First-principles data

Zn2GaO2N [Cmc2_1, orthorhombic] | r²SCAN (remark: signs depend on the cell's orientation) | SHG coefficient d33: 6.79 pm/V | SHG coefficient d31: -3.19 pm/V | SHG coefficient d32: -2.93 pm/V